First-principles data

1. NbB2 in P6/mmm, interstitial O, most stable site, O next to 2 B: r2SCAN (remark: the real crystal is probably full of vacancies, unlike this ideal one) vibrational energy ħω of O in the fixed host (lowest of three modes) 67 meV, vibrational energy ħω of O in the fixed host (middle of three modes) 80 meV, vibrational energy ħω of O in the fixed host (highest of three modes) 111 meV